Computed values

We ran PET-OMAD-S (machine-learned potential) on LiNbO₃ (P4/mbm) and found that its B0 is 146 GPa. As measured, LiNbO3 (R3c) has a bulk modulus of 115.4 GPa (single crystal, 298 K, constant E, Reuss value from measured single-crystal elastic constants).